Simulation summary

compound; symmetry; system; functional; remark; result
Sr3Au4Cu2; C2/m; Ag substituting for Cu, 1 in 6; DFT (r2SCAN); -; "length of lattice vector a 11.39 Å; unit-cell edge length b 4.565 Å; c lattice constant 8.937 Å; average distance from the impurity site to the 3 nearest atoms 2.723 Å; relative change in volume per atom 1.035 %"
La3Ag3In; P-1; Au substituting for Ag (next to 1 Ag, 1 In and 7 La), 1 in 12; hybrid DFT (HSE06); -; ΔE_sub -1.1 eV
Se8Sn3Zr; P-1; -; r2SCAN+rVV10; -; "length of lattice vector a 3.810 Å; unit-cell edge length b 6.650 Å; c lattice constant 12.96 Å"
AIS; R3m; neutral Ag_i center, pure-element reservoirs, 28-atom supercell; TM; doubtful: it includes the strain energy of another functional's geometry; E_f 0.4 eV
Ga3Hf2Tl6Zr; Fmmm; -; DFT-PBEsol; -; mean interatomic distance between hafnium and its 12 nearest neighbouring atoms 3.121 Å
Hf3VIr12; P4/mmm; Au substituting for Ir (site 2 of 5), 1 in 24; DFT (r2SCAN); -; "length of lattice vector a 3.920 Å; c lattice constant 15.64 Å; average distance from the impurity site to the 12 nearest atoms 2.721 Å; relative change in volume per atom 0.510 %"
(110) Ca2LaZn3 surface; P4/mmm; slab thickness = 10.2 Å; DFT-PBEsol; -; work function Φ 3.0 eV
(001) AsAuTe surface; Pnma; slab thickness = 8.6 Å; DFT (r2SCAN); doubtful: it includes the strain energy of another functional's geometry; surface formation energy 0.6 J/m2
(110) Ge2MoSi4W2 surface; I4mm; slab thickness = 6.9 Å; rev-vdW-DF2; -; work function Φ 4.5 eV
(100) AgMo6 surface; Fmmm; slab thickness = 7.8 Å; DFT (r2SCAN); -; surface formation energy 2.8 J/m2
arsenic pentaselenide; Fdd2; P_Se center (next to 1 As and 1 Se), 1 out of 20; DFT (r2SCAN); doubtful; "total magnetic moment per cell 1 μ_B; maximum spin magnetic moment on a single atom 0.384 μ_B"
BiCa4OPt; I4mm; neutral Ca_Bi center, pure-element reservoirs, 35-atom supercell; BEEF-vdW; doubtful: it includes the strain energy of another functional's geometry; E_f 4.4 eV